Simulation summary

According to DFT-PBEsol, the band of the O-H stretch of OH bonded to Hf and Si (one mode per cell) at the reacting site after the step O-HfCl3* + NH3 → O-HfCl2(NH2)* + HCl (earlier: HfCl4 binds at O-H and loses Cl as HCl) on hydroxylated α-cristobalite SiO₂(101) (single silanols, 4.9 OH/nm²) (supercell cross-section 1.6 nm²) (remark: the product may have lower forms) has an average interatomic distance in the bonds that stretch of 0.984 Å.
At the rev-vdW-DF2 level, the band of the symmetric N-C stretch of CH3 bonded to N (mixed with the rock of CH3 bonded to N; 4 modes per cell) at the reacting site after the step Hf(NMe2)4 → Hf(NMe2)3* + NMe2* on uncovered (0001) face of ruthenium (supercell cross-section 1.0 nm²) (remark: the product may have lower forms) shows an average interatomic distance in the bonds that stretch of 1.464 Å.
According to DFT-PBEsol, the band of the Si-H stretch of SiH bonded to two Cl and Ge (one mode per cell) at the reacting site after the step SiH2Cl2(g) → SiHCl2* + H* (at two bonded surface atoms (bare Ge and bare Ge)) on otherwise H-passivated (110) surface of Si (supercell cross-section 1.3 nm²) (remark: the product may have lower forms) has an average interatomic distance in the bonds that stretch of 1.492 Å.
At the DFT-PBEsol level, the band of the O-H stretch of weakly hydrogen-bonded OH bonded to two Al (mixed with the O-H stretch of hydrogen-bonded OH bonded to two Al; one mode per cell) at the reacting site after the step O-H* + MoF6 → O-MoF5* + HF on hydroxylated α-Al₂O₃(0001) surface with 15.3 bridging OH groups per nm² (supercell cross-section 1.4 nm²) (remark: the product may have lower forms) shows an average interatomic distance in the bonds that stretch of 0.973 Å.